Simulation summary

r2SCAN+U shifted to the HSE06 gap predicts that VOF (No. 4) has a refractive index at 589 nm for light polarized at 38° to a of 2.23, a real part of the refractive index for E ∥ b at 589 nm of 2.30 and a 589 nm refractive index for polarization 38° off the c-axis of 2.34. r2SCAN shifted to the HSE06 gap gives AuCuSe₂S₂ (No. 11) a refractive index at 589 nm for light polarized at 20° to a of 3.48, a real part of the refractive index for E ∥ b at 589 nm of 4.11 and a 589 nm refractive index for polarization 17° off the c-axis of 5.69. r2SCAN+rVV10 shifted to the HSE06 gap predicts that C₁₂H₁₂Cl₂N₂O₄S (No. 2) has a real part of the refractive index for E ∥ b at 589 nm of 1.65, a refractive index at 589 nm for light polarized at 34° to a of 1.88 and a 589 nm refractive index for polarization 26° off the c-axis of 1.98. r2SCAN shifted to the HSE06 gap predicts that LaCuOTe (P4/nmm) has an ordinary-ray index of refraction at a wavelength of 589 nm of 3.03 and a refractive index n_c at 589 nm of 2.90.